First-principles data

transition-state theory on rev-vdW-DF2//r2SCAN+rVV10 predicts that the reaction O-H* + MoO2Cl2 → O-MoO2Cl* + HCl at a full inhibitor layer of butanethiol (bound by BuSH + OH* → C4H9S* + H2O; 3.0 per nm²) on hydroxylated m-ZrO2(-111), bridging OH coverage 4.5 nm⁻² (1.33 nm² cell, gas at 10 Pa) (remark: not checked against measurements; from a constrained structure, not a true saddle; the products lie above the transition state; with estimated vibrations) has a Arrhenius activation energy of the reaction from the adsorbed state (400 °C) of 1.14 eV, a log10 of the rate constant of the reaction from the adsorbed state in s⁻¹ (400 °C) of 4.7 and a log10 of the reaction probability per collision (400 °C) of -0.8.